{"formula": "2H-SiC", "sg": "P63mc", "case": "+3% biaxial strain in the (0001) plane", "xc": "DFT (PBE)", "relative change in the (0001) interplanar spacing [%]": -0.520}
{"formula": "MnFeB2", "sg": "P21/m", "xc": "MACE-MPA-0 (machine-learned potential)", "enthalpy of formation [eV/atom]": -0.47}
{"formula": "zinc-blende InP", "sg": "F-43m", "case": "+2% uniaxial strain along [111]", "xc": "Vashishta (force field)", "elastic strain energy [meV atom⁻¹]": 3.015, "uniaxial stress (+ tensile, − compressive) [GPa]": 1.936}
{"formula": "SnHfZn2N4", "sg": "Pc, no. 7", "xc": "DFT (PBE)", "remark": "doubtful", "direction-averaged hole mass m_h (harmonic mean) [m_0]": 0.503}
{"formula": "NiCo5Ta2Ti2", "sg": "P4mm, no. 99", "case": "-2% [001] uniaxial strain", "xc": "DFT (PBEsol)", "density of states within about 0.2 eV of the Fermi energy [states/eV per atom]": 1.202, "spin polarization near E_F [%]": -8.63, "largest on-site spin moment [μB]": 0.628, "elastic strain energy [meV atom⁻¹]": 1.207, "uniaxial stress (+ tensile, − compressive) [GPa]": 0.971}
{"formula": "SnSeTe", "case": "2D sheet", "xc": "revPBE", "density of states within about 0.2 eV of the Fermi energy [states/eV per atom]": 0.349}
{"formula": "Hf2CO2", "sg": "I-4m2, no. 119", "case": "under 3 GPa pressure", "xc": "LAK", "volume [Å^3/atom]": 14.2}
{"formula": "Zn3Cd2Mg3Se8", "sg": "Cmm2, no. 35", "xc": "r2SCAN meta-GGA", "average electron effective mass [m_0]": 0.16}
{"formula": "Ti3GeO8", "sg": "Cm", "case": "+1.5% biaxial strain in the (100) plane", "xc": "DFT (PBEsol)", "remark": "doubtful", "direction-averaged hole mass m_h (harmonic mean) [m_0]": 1.926}
{"formula": "Ba4Y2ScAlSe10", "sg": "Cm", "xc": "PET-OMat-S (machine-learned potential)", "volume [Å^3/atom]": 30.5}
{"formula": "HfSnSi2O8", "sg": "I-4m2", "xc": "DFT (PBE)", "direction-averaged hole mass m_h (harmonic mean) [m_0]": 2.349}
{"formula": "hexagonal diamond Si", "sg": "P63/mmc", "xc": "DFT-LDA", "frequency of the lowest Γ-point optical mode (negative values denote imaginary frequencies) [1/cm]": 95.04}
{"formula": "alpha-silicon nitride", "case": "ε_biax = +1% in the (0001) plane", "observed": "Si3N4 (amorphous): electron mass = 0.5 m_e (film, approximate value)", "xc": "GFN1-xTB (tight binding)", "average electron effective mass [m_0]": 0.85}
{"formula": "CuBa2S3", "sg": "P-6, no. 174", "case": "under 3 GPa pressure", "xc": "DFT (PBE)", "calculated band-gap energy [eV]": 0.00}
{"formula": "ScTaFe3Pt3", "sg": "P-4m2", "xc": "DFT (PBE)", "enthalpy of formation [eV/atom]": -0.54}
{"formula": "NbVS4", "sg": "P2/m, no. 10", "xc": "DFT (PBE)", "remark": "doubtful: it includes the strain energy of another functional's geometry", "enthalpy of formation [eV/atom]": -0.78}